1. ordered Ga₀.₇₅Al₀.₂₅As(11-20) surface (space group P3m1, #156), 4.0 Å slab: HSE06@PBE electron affinity 3.4 eV